Computed values

Within r2SCAN+U, Ca2Fe2O5 in C2 is found to have a magnetization M of 0.00 μ_B/atom.
Within r2SCAN+rVV10, Ge9As2Te9 in R3m is found to have a magnetization M of 0.00 μ_B/atom.
Within r²SCAN, Rh3ScSi7 in R-3c is found to have a magnetization M of 0.00 μ_B/atom.
PtTl2S2 in Immm was studied in r2SCAN+rVV10, where its magnetization M equals 0.00 μ_B/atom.
Within r²SCAN, KNO2 in P21/c is found to have a magnetization M of 0.00 μ_B/atom.
NH4Se3F in P-1 was studied in r2SCAN+D4, where its magnetization M equals 0.00 μ_B/atom.
Within GGA-PBE, AgO2 in P42/mnm is found to have a magnetization M of 0.00 μ_B/atom.
Within r2SCAN+rVV10, CeBr2Cl2 in P2/c is found to have a magnetization M of 0.00 μ_B/atom.